Simulation summary

Calculations on Hg2CdTe2Se [Cmc21] with HSE06+D3 yield a calculated min. direct gap of 0.56 eV, a density of 7.44 g/cm3 and a formation energy ΔE<sub>cp</sub> relative to the most competing phases of 35 meV/atom. Calculations on Ni<sub>2</sub>FeSbO<sub>6</sub> [R3, no. 146] with HSE06 yield a calculated min. direct gap of 3.30 eV. With HSE06, we obtain for CaGa4O7 [C2/c] a calculated min. direct gap of 4.45 eV, a density of 4.38 g/cm3 and a formation energy ΔE<sub>cp</sub> relative to the most competing phases of -21 meV/atom. With HSE06, we obtain for Ta<sub>2</sub>Ni<sub>3</sub>Se<sub>8</sub> [Pbam, no. 55] a calculated min. direct gap of 1.07 eV. Calculations on LiNb<sub>2</sub>O<sub>5</sub> [P1, no. 1] with HSE06 yield a calculated min. direct gap of 1.66 eV. With HSE06, we obtain for antiperovskite Mg<sub>3</sub>AsN [Pm-3m, no. 221] a calculated min. direct gap of 2.31 eV, a calculated electronic band gap E<sub>g</sub> with SOC included of 2.23 eV, a density of 3.62 g/cm3 and a formation energy ΔE<sub>cp</sub> relative to the most competing phases of -50 meV/atom. Calculations on Hf2ZrN4 [Cmcm] with HSE06 yield a calculated min. direct gap of 1.00 eV and a calculated electronic band gap E<sub>g</sub> with SOC included of 0.74 eV. With HSE06, we obtain for CuZn<sub>3</sub>GaS<sub>5</sub> [P1, no. 1] a calculated min. direct gap of 2.70 eV and a calculated electronic band gap E<sub>g</sub> with SOC included of 2.70 eV. With HSE06, we obtain for K<sub>2</sub>PtO<sub>2</sub> [Immm, no. 71] a calculated min. direct gap of 3.18 eV. Calculations on LaSBr [Pbca] with HSE06+D3 yield a calculated min. direct gap of 3.54 eV, a density of 4.92 g/cm3 and a formation energy ΔE<sub>cp</sub> relative to the most competing phases of 7 meV/atom. Experiment gives it a density of 4.72 g/cm³ (CeSI type, orthorhombic, X-ray density). Calculations on Cs<sub>2</sub>Te<sub>5</sub> [Cmcm, no. 63] with HSEsol yield a calculated min. direct gap of 0.91 eV, a calculated electronic band gap E<sub>g</sub> with SOC included of 0.82 eV, a density of 5.23 g/cm3 and a formation energy ΔE<sub>cp</sub> relative to the most competing phases of -8 meV/atom. With HSE06, we obtain for Sr<sub>3</sub>P<sub>2</sub>O<sub>2</sub>S<sub>6</sub> [P-3m1, no. 164] a calculated min. direct gap of 2.87 eV, a density of 3.08 g/cm3 and a formation energy ΔE<sub>cp</sub> relative to the most competing phases of 55 meV/atom. With HSE06, we obtain for K5AsS4Br2 [Amm2] a calculated min. direct gap of 3.38 eV. With r2SCAN, we obtain for K2AlF5 [P4/mmm] a calculated min. direct gap of 7.49 eV. With r2SCAN, we obtain for Ag2CuAsS4 [I-4] a calculated min. direct gap of 0.59 eV. With HSE06, we obtain for CuZn<sub>2</sub>AlS<sub>4</sub> [I-42m, no. 121] a calculated min. direct gap of 3.09 eV. With HSE06, we obtain for TcP3 [Pnma] a calculated min. direct gap of 0.94 eV. With HSE06, we obtain for BaAu<sub>2</sub>GeSe<sub>4</sub> [I222, no. 23] a calculated min. direct gap of 1.48 eV, a calculated electronic band gap E<sub>g</sub> with SOC included of 1.45 eV, a density of 6.63 g/cm3 and a formation energy ΔE<sub>cp</sub> relative to the most competing phases of -23 meV/atom. Calculations on Mg5SeS4 [I4/mmm] with HSE06 yield a calculated min. direct gap of 3.66 eV. With HSE06, we obtain for RbTbTe₂ [#166] (remark: 4f levels left out) a calculated min. direct gap of 2.96 eV. Calculations on Ru<sub>2</sub>SeS<sub>3</sub> [P2<sub>1</sub>, no. 4] with HSE06 yield a calculated min. direct gap of 1.77 eV. With HSE06, we obtain for Rb<sub>8</sub>SnO<sub>6</sub> [P6<sub>3</sub>cm, no. 185] a calculated min. direct gap of 2.53 eV. With HSE06, we obtain for TmSc(BO<sub>3</sub>)<sub>2</sub> [R-3, no. 148] (remark: 4f levels left out) a calculated min. direct gap of 6.61 eV and a calculated electronic band gap E<sub>g</sub> with SOC included of 6.61 eV. Calculations on NaPrTe<sub>2</sub> [Fd-3m, no. 227] with HSE06 (remark: 4f levels left out) yield a calculated min. direct gap of 1.63 eV.